Computed values

[r²SCAN+rVV10] C18H24CuN6O6 (P-1, #2): effective mass of electrons at an angle of 5° to [01−1] = 16 m_0, effective mass of electrons at an angle of 6° to [011] = 35 m_0
[r²SCAN+rVV10] CuMnInTe3 (Cm): b-axis electron effective mass = 0.30 m_0, m_e* at 15° from the ab-plane normal = 0.49 m_0, effective electron mass at 15° to the a direction = 1.1 m_0
[r²SCAN+rVV10] Cs3CeHo2Te6 (cesium cerium holmium telluride) (C2/m, #12): effective electron mass at 9° to the a direction = 4.0 m_0, b-axis electron effective mass = 4.5 m_0, m_e* at 9° from the ab-plane normal = 4.5 m_0
[r²SCAN+rVV10] C30H28Cl2N4O2Pt (P-1, #2): effective mass of electrons at an angle of 4° to [1−10] = 3.4 m_0, m_e* at 9° from the ab-plane normal = 28 m_0
[r2SCAN meta-GGA] Na6OCl4 (R-3c, #167): electron effective mass in the ab plane = 0.43 m_0, m_e* along c = 0.42 m_0
[r2SCAN meta-GGA] Sr2TlIO6 (R3, #146): electron effective mass in the ab plane = 1.2 m_0, m_e* along c = 0.98 m_0
[r²SCAN+U] Na2CeNpBr8 (sodium cerium neptunium bromide) (P-1, #2): m_e* along c = 4.9 m_0
[r2SCAN meta-GGA] Li2PaRuO6 (lithium protactinium ruthenium oxide) (R-3, #148): electron effective mass in the ab plane = 2.0 m_0, m_e* along c = 2.3 m_0
[r²SCAN+U+rVV10] TlFeI3 (thallium iron iodide) (Pnma, #62): b-axis electron effective mass = 2.2 m_0, electron effective mass m_e* along the a direction = 5.0 m_0, m_e* along c = 8.4 m_0
[r²SCAN+rVV10] Ge3SiTe4 (Pmn21): b-axis electron effective mass = 0.078 m_0, electron effective mass m_e* along the a direction = 0.078 m_0, m_e* along c = 0.76 m_0
[r²SCAN+rVV10] KInGa2I4 (P2/m): conduction-band effective mass along the [101] axis = 0.22 m_0, b-axis electron effective mass = 0.24 m_0, conduction-band effective mass along the [10−1] axis = 0.78 m_0
[r2SCAN meta-GGA] BYF (P4/mmm, #123): electron effective mass in the ab plane = 0.80 m_0, m_e* along c = 0.84 m_0
[r²SCAN+U] FeCoLaCaO6 (Pc, #7): b-axis electron effective mass = 0.94 m_0, effective electron mass at 5° to the a direction = 1.0 m_0, m_e* at 5° from the ab-plane normal = 1.2 m_0
[r²SCAN+U+rVV10] MnSnVCl6 (manganese tin vanadium chloride) (P-31c, #163): electron effective mass in the ab plane = 1.3 m_0, m_e* along c = 0.88 m_0
[r²SCAN+U+rVV10] Ti3SeBr7 (P3, #143): electron effective mass in the ab plane = 10 m_0
[r2SCAN meta-GGA] Li2TcO3 (C2/c): electron effective mass m_e* along the a direction = 6.5 m_0, m_e* (⊥ ab) = 26 m_0
[r2SCAN meta-GGA] EuOHF (C2/m, #12): m_e* at 2° from the (100) plane normal = 1.0 m_0, electron effective mass at 2° from the c axis = 1.0 m_0, b-axis electron effective mass = 1.1 m_0
[r²SCAN+rVV10] CsLiReCl6 (P312): electron effective mass in the ab plane = 9.8 m_0, m_e* along c = 28 m_0
[r²SCAN+rVV10] Rb4NaTl3Br8 (rubidium sodium thallium bromide) (R-3m, #166): electron effective mass in the ab plane = 0.44 m_0, m_e* along c = 0.98 m_0
[r2SCAN meta-GGA] PN2H (P212121): m_e* along c = 0.73 m_0, b-axis electron effective mass = 1.3 m_0, electron effective mass m_e* along the a direction = 1.3 m_0
[r²SCAN+rVV10] FrDyCdSe3 (francium dysprosium cadmium selenide) (Cmcm, #63): m_e* along c = 0.25 m_0, electron effective mass m_e* along the a direction = 0.26 m_0, b-axis electron effective mass = 0.30 m_0
[r2SCAN meta-GGA] BaV12S16 (barium vanadium sulfide) (Cm, #8): m_e* along c = 4.8 m_0, b-axis electron effective mass = 9.4 m_0, electron effective mass m* parallel to the reciprocal axis a* = 38 m_0
[r2SCAN meta-GGA] La3CoGaS7 (lanthanum cobalt gallium sulfide) (P63, #173): m_e* along c = 2.9 m_0
[r²SCAN+rVV10] C6H8Li2O4 (P-1): effective electron mass at 3° to the a direction = 7.1 m_0, m_e* at 8° from the ab-plane normal = 33 m_0